Simulation summary

formula  theory  remark  result
amorphous Si66Al34 oxynitride with 65% N  r²SCAN+rVV10  a learned potential made the glass  density 3.008 g/cc; elastic modulus 202.657 GPa; average number of nearest neighbors per cation 4.103; mean nearest-neighbour bond distance 1.766 Å; formation energy -1.753 eV per atom
amorphous Al46Lu38Hf16 oxide  r²SCAN+rVV10  a learned potential made the glass  density 6.77 g/cc